We ran HSE06 on FeNi5 in Cmmm and found that its electronic density of states near the Fermi level (within about 0.2 eV) is 0.266 states/eV per atom, its spin polarisation near the Fermi level is -27.11 % and its largest on-site spin moment is 3.448 μ_B. When the (110) AuCu2Zn surface in Pmmm (film 17.4 angstroms in thickness) is calculated with r²SCAN+SOC (remark: doubtful: it includes the strain energy of another functional's geometry), the surface energy σ is 1.18 J/m2. When the (010) surface of ScIn4N5 in Cm (7.0 Å film) is calculated with HISS, the calculated minimum direct band gap is 2.189 eV. When the (110) Pb6S5Te surface in P2/m (film 7.3 angstroms in thickness) is calculated with HSE06, the E_vac − E_VBM is 5.49 eV. When In_{Si} (6-fold site) in Sn2GeSi3N8 in C2/m (sublattice concentration 1/6) is calculated with r²SCAN+D3(BJ), the substitution energy E_sub is 3.67 eV. When the (101) Mn5ZnGa4 surface in P4/mmm (film 7.9 angstroms in thickness) is calculated with LDA, the electronic density of states near the Fermi level (within about 0.2 eV) is 0.730 states/eV per atom, the spin polarisation near the Fermi level is -26.74 % and the largest on-site spin moment is 3.471 μ_B. We ran MS-B86bl on As_{Ta} in rock-salt TaC (sublattice concentration 1/27) and found that its electronic density of states near the Fermi level (within about 0.4 eV) is 0.271 states/eV per atom. We ran r²SCAN on vanadium at the copper position in stannite-type Cu2ZnSnSe4 (sublattice concentration 1/8) and found that its lattice constant a is 5.750 angstrom, its length of lattice vector c is 11.42 angstrom, its average bond length at the dopant site (4 nearest neighbors) is 2.478 angstrom and its relative change in volume per atom is 2.096 %. We ran PET-OMAD-S (machine-learned potential) on Cu3CaYS4 in P-43m and found that its mean atomic volume is 21.5 Å³ per atom. When Mn2Si3Ge in Amm2 is calculated with GGA-PBEsol, the electronic density of states near the Fermi level (within about 0.4 eV) is 0.353 states/eV per atom, the spin polarisation near the Fermi level is 58.83 %, the largest on-site spin moment is 1.048 μ_B, the magnetocrystalline anisotropy energy (positive for an easy axis) is 0.010 meV atom⁻¹, the magnetocrystalline anisotropy energy density (positive for an easy axis) is 0.133 MJ/m³ and the orbital moment of the most magnetic element is 0.000 μ_B. When the (010) In3As2Sb surface in Cmc21 (film 11.4 angstroms in thickness) is calculated with r²SCAN, the surface energy σ is 0.47 J/m2. We ran r²SCAN on Bi_{Ag} in SrAg3Se3 in R-3 (sublattice concentration 1/12) and found that its electronic density of states near the Fermi level (within about 0.4 eV) is 0.448 states/eV per atom. We ran r²SCAN+rVV10 on a nanosheet of SnPtSe4 in C2/m (1 ML) and found that its orientationally averaged effective hole mass (harmonic average) is 0.415 m₀. We ran HISS on the (110) FrTlCl3 surface in Fm-3m (film 11.7 angstroms in thickness) (remark: doubtful: it includes the strain energy of another functional's geometry) and found that its surface energy σ is 0.13 J/m2. We ran HSE06 on Ta3W5C3N5 in Pm and found that its electronic density of states near the Fermi level (within about 0.4 eV) is 0.334 states/eV per atom. When the (010) Y4N2S2Se surface in C2/m (film 7.6 angstroms in thickness) is calculated with HSE06, the E_vac − E_VBM is 5.01 eV. When Au4Cu in I4/mmm is calculated with GGA-PBEsol, the formation energy per atom is -0.03 eV per atom. When the (110) ScAgZn2 surface in F-43m (film 4.5 angstroms in thickness) is calculated with HSE03, the calculated band gap is 0.00 eV. We ran HSE06 on H_{i}^0 in Cd6SSe5 in Cmmm (24-atom supercell) and found that its electronic density of states near the Fermi level (within about 0.4 eV) is 0.062 states/eV per atom. When Pt2NiGe4 in R-3m is calculated with HSE06, the calculated band gap is 0.00 eV. We ran PET-OMat-S (machine-learned potential) on Zn substituting for Pd in MgPd2Cu in P4/mmm (1 in 16) and found that its substitution energy E_sub is 0.40 eV. We ran LDA on Zr3HfO8 in Pmm2 and found that its calculated largest energy gap near the Fermi level is 4.037 eV and its calculated HOMO-LUMO gap is 4.037 eV. When Co2In3 in P-3m1 is calculated with GGA-PBEsol (remark: without LO-TO splitting), the highest Γ-point phonon frequency is 230 1/cm. We ran HSE06+D3 on a nanosheet of SnGeSSe3 in P21/m (2-layer) and found that its average nearest-neighbor distance is 2.526 angstrom, its z_max − z_min of the atomic positions is 9.606 angstrom and its average interlayer distance d is 6.342 angstrom. When Br substituting for S in AgSO4 in P-1 (1 in 6) is calculated with HISS, the electronic density of states near the Fermi level (within about 0.4 eV) is 0.281 states/eV per atom. We ran GGA-PBEsol on PbCd3SSe3 in Pmm2 and found that its orientationally averaged effective hole mass (harmonic average) is 0.836 m₀. When Pd3Ag in P63/mmc is calculated with EAM (force field), the mean atomic volume is 15.3 Å³ per atom. When Pb_{Mo} in C11b MoGe2 (doped with 20% lead) is calculated with r²SCAN, the electronic density of states near the Fermi level (within about 0.4 eV) is 0.412 states/eV per atom. When Co2Pt2Ni3 in I4/mmm is calculated with EAM (force field), the elastic tensor component C44 is 98.18 GPa, the Poisson's ratio ν_H in the Hill approximation is 0.363, the speed of sound (longitudinal, polycrystalline) is 4.326 km/s, the polycrystalline transverse sound velocity is 2.005 km/s and the Debye characteristic temperature from elastic data is 293.1 K. We ran HSE06 on the (100) Mn2Fe5Al surface in I4/mmm (film 9.7 angstroms in thickness) (remark: doubtful: the run may have ended in a false, metastable or unconverged electronic or spin state) and found that its electronic density of states near the Fermi level (within about 0.2 eV) is 0.356 states/eV per atom and its spin polarisation near the Fermi level is -23.15 %. When the (101) Li2O surface in P42/mnm (film 10.0 angstroms in thickness) is calculated with r²SCAN+D4, the conduction band minimum below the vacuum level is 0.81 eV. We ran GGA-PBEsol on HfTi3Au4 in Fmm2 and found that its formation energy per atom is -0.44 eV per atom.